Simulation summary

formula	space group	system	functional	remark	result
a-Ga-Zn-O (cation ratio Ga:Zn = 2:1)	-	O atom (bonded to 2 Ga and 1 Zn; 3.14 Å from the defect) at an O vacancy holding one H (charge -1; as H on metal; the missing O was bonded to 2 Ga and 1 Zn; nearest metals Ga at 1.7 Å, Zn at 2.0 Å, Ga at 2.5 Å, Zn at 3.0 Å and Ga at 3.1 Å)	r2SCAN meta-GGA	not checked against measurements; a learned potential made the glass; metals trap two of the electrons; without the cell's charged background, about 0.2 eV higher per unit of positive charge; with the core hole its sign may differ	initial-state chemical shift of the O 1s binding energy from its mean in the defect-free film 0.22 eV; O 1s BE shift (initial state only, same atom, defective minus pristine) 0.28 eV
O vacancy near the interface of orthorhombic HfO2(100) on amorphous SiO2	-	5.7 Å into the orthorhombic HfO2 from interface 2, at a site bonded to 3 Hf	TASK	one site in one model; the same calculation in HSE06 missed its lab check	U_eff (q = 0) 1.25 eV; U_eff (q = -1) -0.13 eV
Q³ α-cristobalite SiO2(101) surface (4.9 SiOH nm⁻²)	-	band of the Si-O stretch of O bonded to B and Si (mixed with the B-Cl stretch of Cl bonded to B; one mode per cell) at the reacting site after the step O-SiMe3* + BCl3 → O-BCl2* + SiMe3Cl (earlier: SiMe3(NMe2) binds at O-H and loses NMe2 as HNMe2), 1.6 nm² cell	r²SCAN+rVV10	such values missed their lab check in r2SCAN+rVV10; the product may have lower forms	harmonic normal-mode frequency 862 cm-1; harmonic frequency with H replaced by D 862 cm-1
amorphous InGaZnO4 (cooled at 3 K/ps)	-	O atom (bonded to 1 In and 3 Zn; 3.33 Å from the defect) at interstitial H (charge -1; as H on metal; nearest metals Ga at 1.8 Å, In at 1.9 Å, Ga at 2.6 Å, In at 2.8 Å and Zn at 3.5 Å)	r2SCAN meta-GGA	not checked against measurements; a learned potential made the glass; usually not the lowest form at this charge; includes a lasting rearrangement of the glass; without the cell's charged background, about 0.2 eV higher per unit of positive charge; with the core hole its sign may differ	initial-state chemical shift of the O 1s binding energy from its mean in the defect-free film 0.03 eV; O 1s BE shift (initial state only, same atom, defective minus pristine) 0.04 eV
one H atom on free-standing monolayer h-BN with a six-atom hole (one ring) whose 6 rim atoms each carry one H	-	where it lands	HSE06-D3(BJ) on r²SCAN+rVV10 geometries	-	total magnetization 1 μ_B; calculated HOMO–LUMO gap at the Γ point in a periodic sheet of 72 atoms 1.84 eV
gas-phase protolysis Sb(N(CH3)2)3 + N2H4 → Sb(N(CH3)2)2(NH2NH) + HN(CH3)2	-	-	transition-state theory with Eckart tunneling on r²SCAN-D4//ωB97X-D3(BJ)	the same calculation in ωB97M-V missed its lab check on rates; part of the path wasn't followed, so the barrier may be higher	log₁₀ of the second-order rate constant (cm³ molecule⁻¹ s⁻¹) in the infinite-pressure limit at 100 °C -21.6; log₁₀ of the second-order rate constant (cm³ molecule⁻¹ s⁻¹) in the infinite-pressure limit at 200 °C -20.2; log₁₀ of the second-order rate constant (cm³ molecule⁻¹ s⁻¹) in the infinite-pressure limit at 300 °C -19.2; log₁₀ of the second-order rate constant (cm³ molecule⁻¹ s⁻¹) in the infinite-pressure limit at 400 °C -18.5
a-Ga-Zn-O (cation ratio Ga:Zn = 1:5)	-	O atom (bonded to 4 Zn; to 5 Zn without the defect; 2.20 Å from the defect) at an O vacancy holding two H (charge +2; as one H on metal and a hydroxyl; the missing O was bonded to 1 Ga and 3 Zn; nearest metals Ga at 1.7 Å, Zn at 2.1 Å, Zn at 2.1 Å, Zn at 2.3 Å and Zn at 3.4 Å)	r2SCAN meta-GGA	not checked against measurements; a learned potential made the glass; without the cell's charged background, about 0.2 eV higher per unit of positive charge; with the core hole its sign may differ	initial-state chemical shift of the O 1s binding energy from its mean in the defect-free film -0.31 eV; O 1s BE shift (initial state only, same atom, defective minus pristine) 0.19 eV
tantalum nitride Ta4N5	I4/m	Cd-for-N substitution (Cd_{N}), the lowest of the inequivalent sites, rich limits set by the pure elements or spontaneous vacancies, ignoring other compounds	RPBE on r²SCAN geometries	not checked against measurements	Cd impurity formation energy in the Ta-rich limit, referenced to bulk Cd 3.62 eV; Cd impurity formation energy in the N-rich limit, referenced to bulk Cd 5.04 eV
reactant complex of the gas-phase protolysis Hf(N(CH3)2)3Cp + CH3OH → Hf(N(CH3)2)3(CH3O) + CpH	-	singlet	PBE0-D3(BJ)//ωB97X-D3(BJ)	not checked against measurements	relative enthalpy at 298 K (vs. separated reactants) -27.8 kJ mol⁻¹
third transition state in the aqueous cleavage of the Si-N bond of SiF2-NH in the ring SiF2NH(SiH2NH)3 (a cluster model of silicon nitride) by water	-	3 further explicit waters, in pure water, associative path; at this point: H transfer	B3LYP-D4/C-PCM	-	Si–N distance to the leaving group 1.794 Å; imaginary frequency magnitude 606 cm-1
Rh(111)-supported Mg4 cluster	-	lowest form found, unreacted with the surface	RPBE	the same calculation in r2SCAN+rVV10 missed its lab check	binding energy per atom relative to isolated adatoms (positive = bound) -0.01 eV; E_(N−1) + E_1 − E_N (adsorbed clusters and isolated adatom) -0.07 eV; formation energy per metal atom (reference: bulk metal) -0.73 eV; per-atom atomization energy of the supported cluster, to free atoms and the bare surface 2.07 eV; reaction energy for dissociation into adsorbed fragments of 2 and 2 atoms 0.00 eV
interstitial H in amorphous In2O3 (in cells of 150 atoms)	-	-	HISS + transition-state theory with r²SCAN prefactors	a learned potential made the glass; the activation energy is too high, to judge by measurements on In-Ga-Zn oxides	inter-sample standard deviation of the diffusivity activation energy, charge state +1, between 100 and 400 °C 0.14 eV
H-covered Si(001)-2×1	-	neutral Ga atom on Si's site, 2.36 nm² cell	r²SCAN+rVV10	its k-points omit Γ, so the gap may be too wide	vacuum-aligned HOMO energy of the slab with Ga in the top atomic layer -5.20 eV; lowest unoccupied state of the slab with Ga in the first atomic layer, relative to E_vac -5.09 eV
[TeO3]2- in aqueous media	-	trigonal pyramidal, singlet	ωB97M-V/SMD//B3LYP-D4 with no outer waters	-	IAO-derived charge on the tellurium atom 1.86 e; IAO charge q(O_oxo), mean per ligand -1.29 e
a (001) superlattice of perovskite BaTiO3 and BaSnO3	-	2 and 2 cation planes in turn, stress-free, space group Amm2, pseudocubic axes a ≤ b	r²SCAN+rVV10	not checked against measurements	lattice parameter along the a axis 4.092 Å; b lattice parameter 4.092 Å; unit cell parameter c 4.028 Å; cell volume divided by the number of formula units 67.46 Å3; mean bridging-anion bond angle between neighbouring octahedra 175.2 degrees; maximum deviation from 90° of the angles between lattice vectors 0.2 degrees
titanium monocarbide	Fm-3m	oxygen trapped by the titanium vacancy	RPBE on rescaled r²SCAN geometries	not checked against measurements; the lone vacancy reconstructs, with host C displaced off the lattice sites	log₁₀ c_v for 50% O trapping at 100 °C (c_v in vacancies per host atom) -45.2; log₁₀ c_v for 50% O trapping at 400 °C (c_v in vacancies per host atom) -24.9; log₁₀ c_v for 50% O trapping at 800 °C (c_v in vacancies per host atom) -15.5